According to r2SCAN+rVV10, Cs2KAs (space group P4/nmm) has a density ρ of 4.17 g/cm^3, a decomposition energy (negative if stable) of -3 meV atom⁻¹ and a cohesive energy (E_coh) of 1.86 eV atom⁻¹.
At the r2SCAN+rVV10 level, ZnBe₂Te₃ (space group Imm2, orthorhombic) shows a compression modulus of 58 GPa.